According to r2SCAN, HfNb2N3 (P-3m1) has a computed E_gap of 0.00 eV.

At the r2SCAN level, O₆SiTi₂ (#5) (-3% [001] uniaxial strain, lateral dimensions fixed) shows a computed E_gap of 4.22 eV.

According to HSE06@PBE, MgZnO2 (P4mm) (+1.5% uniaxial strain along [001], other dimensions held) has a computed E_gap of 3.63 eV. In the lab, Mg0.5Zn0.5O (alloy) shows a band gap of 4.5 eV (film).

According to PBEsol, NiPtRuTi (#99) has a computed E_gap of 0.00 eV.

At the WC level, NaSbSe₂ (#166) shows a computed E_gap of 0.68 eV. Experimentally, NaSbSe2 (Fm-3m) has a band gap of 1.3 eV (298 K, approximate).

According to HSE06@PBE, LiSbTe₂ (#164) has a computed E_gap of 0.96 eV.

According to PBE, ScGa2N3 (P3m1) has a computed E_gap of 1.88 eV.

At the PBE+D3(BJ) level, AlGaN₂ (#160) ((112̄0)-plane biaxial strain: +2%) shows a computed E_gap of 2.36 eV.

According to PBE0@PBE, sodium yttrium bromide (Na₃YBr₆) (#225) (under 6 GPa pressure) has a computed E_gap of 4.94 eV.

At the r2SCAN level, SnGeSi2O8 (Imm2) (+2% biaxial strain in the (010) plane) shows a computed E_gap of 2.80 eV.

At the revPBE level, MgBNi3 (Pm-3m) shows a computed E_gap of 0.00 eV.

According to PBEsol, HfC (P63mc) (started as P63mc (form 1)) has a computed E_gap of 0.73 eV.